Simulation summary

Task: estimate the LAK on r2SCAN geometries result for an O atom (bonded to 3 Ga; 3.50 Å from the defect) at an O vacancy holding two H (charge 0; as two H on metals; the missing O was bonded to 4 Ga; nearest metals Ga at 1.8 Å, Ga at 2.1 Å, Ga at 2.2 Å, Ga at 2.3 Å and Ga at 3.2 Å) in non-crystalline Ga2O3 (remark: such values missed their lab check; a learned potential made the glass).
Answer: ¹⁷O C_Q 3.30 MHz

Q: What does LAK on r2SCAN geometries give for an O atom (bonded to 2 In and 1 Ga; to 3 In and 1 Ga without the defect; 2.55 Å from the defect) at an O vacancy holding two H (charge +2; as one H on metal and a hydroxyl; the missing O was bonded to 2 In and 1 Ga; nearest metals Ga at 1.8 Å, In at 2.4 Å, Zn at 2.9 Å, In at 3.0 Å and In at 3.7 Å) in amorphous phase of InGaZnO4 (270 K/ps quench) (remark: such values missed their lab check; a learned potential made the glass)?
A: The ¹⁷O C_Q is 3.90 MHz.